Computed values

Compound  Symmetry  System  Theory  Remark  Result
Pd4Au2Ag3  C2/m, No. 12  -  PBEsol  doubtful  density of states within about 0.2 eV of the Fermi level 0.467 states/eV per atom
Y3Ni2MnAl3  P-62m  -1.5% biaxial strain in the (0001) plane  PBEsol+SOC  -  density of states within about 0.2 eV of the Fermi level 0.730 states/eV per atom; largest spin moment on one atom 2.585 μB; largest orbital moment on one atom, in size 0.019 μB